Simulation summary

* 3C-gallium phosphide, point defect Bi_Ga: DD-RSH-CAM zero phonon line (electron capture at charge +1) 1.21 eV, relaxation energy (electron capture at charge +1) 0.26 eV, mean phonon energy (electron capture at charge +1) 34 meV, classical barrier to nonradiative capture (electron capture at charge +1) 0.85 eV, emission peak if radiative (electron capture at charge +1) 0.95 eV, emission width at 300 K (electron capture at charge +1) 0.29 eV
* the reaction SiH3CH3* → CH3* + SiH3* on Ni/Si-terminated NiSi(111) precovered with 1.7 CH2CHCH2 per nm², 1.16 nm² cell: rev-vdW-DF2 (remark: this method missed its lab check on clean surfaces' barriers; the clean surface was searched harder than the layer; it binds differently on the clean surface) energy of the transition state less that on the clean surface, both relative to the gas -0.42 eV
* atomic N adsorbed on Ru(0001) precovered with 9.8 CO per nm², 1.02 nm² cell: r2SCAN+rVV10//rev-vdW-DF2 (remark: the same calculation in rev-vdW-DF2 missed its lab check on clean surfaces) formation energy (against NH3(g) and H2(g)) 0.25 eV, change in adsorption energy from the clean surface (positive if weaker) 0.63 eV
* non-crystalline In–Ga–Zn oxide with [In]:[Ga]:[Zn] = 2:3:1, Ga atom (bonded to 5 O; 3.90 Å from the defect) at interstitial H (charge -1; as H on metal; nearest metals Ga at 1.6 Å, Ga at 2.3 Å, Ga at 2.5 Å, Ga at 2.7 Å and Ga at 3.0 Å): HSE06 on r2SCAN geometries (remark: such values missed their lab check; a learned potential made the glass; usually not the lowest form at this charge) quadrupole coupling C_Q of ⁷¹Ga -11.8 MHz
* reaction ScCp2* + H* → Sc(Cp)* + CpH* on Sc/Si-terminated ScSi(010) (axes c < a < b): r2SCAN+rVV10//rev-vdW-DF2 (remark: this method puts whole depositions too far uphill) reaction energy (each species adsorbed separately) 1.87 eV
* interstitial carbon under the surface of ferromagnetic cobalt(0001), 2.1 C atoms/nm², lowest-energy site within 2.15 Å below the surface: rev-vdW-DF2 (remark: this method missed its lab check on pure metals) absorption energy (C taken from gaseous CH4 minus 2 H2, negative if exothermic) 1.94 eV, energy relative to C on the surface 0.04 eV
* orthorhombic lead zirconate, point defect Liᵢ: HSE (remark: the carriers may be the host's own; a lower state may be missing; a further charge may be stable; this method missed its lab check) only stable charge 1 e
* wurtzite AlN (space group P63mc), Ge on Al's site next to Ge on Al's site, charge -1, spin 1/2, about Cs symmetry, nucleus: Ge with 3 N at 2.02 to 2.04 Å, part of the defect, 2.81 Å from the atom with the most spin: DD-PBE0 on HSE06 geometries (remark: this charge is never the stable one; the isotropic part lacks core polarization) isotropic ⁷³Ge hyperfine coupling a -97.8 MHz, axial ⁷³Ge hyperfine coupling b (A∥ = a + 2b) -4.43 MHz
* amorphous InZnO_x (In/Zn = 2/1), O atom (neighbours In at 2.08 Å (which has 5 O), In at 2.23 Å (6 O), In at 2.24 Å (5 O), In at 2.28 Å (6 O)), pristine structure from quench run 3: r²SCAN (remark: not checked against measurements; a learned potential made the glass) initial-state O 1s binding-energy shift (relative to its element's mean in the defect-free film) 0.09 eV
* amorphous Ga-Zn oxide (Ga:Zn = 1:2), Zn atom (bonded to 4 O at 1.90 to 2.09 Å), defect-free, quenched sample 3: LAK on r2SCAN geometries (remark: such values missed their lab check; a learned potential made the glass) quadrupole coupling C_Q of ⁶⁷Zn 18.5 MHz
* parallel MoSi₂N₄ bilayer with the top layer sliding from AbBcBbA BcCaCcB to AbBcBbA CaAbAaC stacking, 2 GPa pressure applied perpendicular to the layers, first letter is the lowest site, anion sites in capitals: DFT-LDA (remark: not checked against measurements) lattice constant (fixed at the lone layer's) 2.878 Å, change in the electrostatic potential step (vacuum above minus below) -427.8 mV, switchable 2D polarization (half the magnitude of the change in the vertical dipole per area) 1.894 pC/m, sliding barrier 17.96 meV per unit cell, sliding barrier per area 2.503 meV/Å², peak interlayer shear stress 754 MPa
* non-crystalline In–Ga–Zn oxide with [In]:[Ga]:[Zn] = 10:1:1, In atom (neighbours O at 2.09, 2.09 and 2.18 Å; H at 2.00 Å; nearest metal In at 2.98 Å; 1.88 Å from the defect) with the most spin in its sphere at an O vacancy holding one H (charge 0; as H on metal; the missing O was bonded to 4 In; nearest metals In at 1.9 Å, In at 2.0 Å, In at 2.5 Å, In at 2.9 Å and In at 4.1 Å): LAK on r2SCAN geometries (remark: a learned potential made the glass; it may ionize in a larger cell; this form is never the stable one in HSE06) net s spin on the atom (in its PAW sphere) 0.061 electrons, net p spin on the atom (in its PAW sphere) 0.067 electrons, net d spin on the atom (in its PAW sphere) 0.009 electrons
* amorphous SiO₂ with 1.4 × 10¹⁴ free OH groups/cm², etch step (*O)3Si(OH) + HF(g) → (*O)2SiF(OH) + *OH (HF breaking the Si-O back bond), scission of the 1.66 Å bond at the Si with starting Si-O bonds of 1.62, 1.63, 1.65 and 1.66 Å, in-plane cell area 1.45 nm²: transition-state theory on HSE06-D3(BJ)//r2SCAN+rVV10 with a ωB97M-V cluster correction (remark: r2SCAN+rVV10 missed its lab check on barriers; one patch of a glass that a learned potential made; one site of one small amorphous model; the surface is metastable, as it has a lower form) log10 of the rate constant of crossing the barrier in s⁻¹ (from the adsorbed state, 25 °C) -1.3, log10 of the rate constant of crossing the barrier in s⁻¹ (from the adsorbed state, 250 °C) 4.3, log10 of the rate constant of crossing the barrier in s⁻¹ (from the adsorbed state, 600 °C) 7.2
* ScAl₇N₈ (space group Cm), point defect Ce_Sc, alloy with ordered site occupancies, growth conditions best suited to forming the defect, μ_Ce − μ_Ce(elemental) = -0.63 eV, μ_Sc − μ_Sc(elemental) = -1.59 eV: r2SCAN with HSE06 band edges (remark: the host itself is unstable; the chemical potentials are unsure; the defect may not keep this charge in a larger cell; not checked against measurements) formation energy with Fermi level at valence band top (charge -2) 13.36 eV
* galena (lead sulfide), point defect Hᵢ, using elemental reference phases for the atomic chemical potentials: r2SCAN+rVV10 with HSE06 band edges (remark: not checked against measurements) formation energy with Fermi level in mid gap 0.89 eV, most stable charge with Fermi level in mid gap 1 e
* 3C-silicon carbide, point defect Sc_Si, lowest-energy structure taken separately for each charge: DD-r2SCAN (remark: not checked against measurements) lowest principal value of the elastic dipole (positive if it expands the crystal) (charge 0) 13.5 eV, middle principal value of the elastic dipole (positive if it expands the crystal) (charge 0) 14.1 eV, highest principal value of the elastic dipole (positive if it expands the crystal) (charge 0) 14.1 eV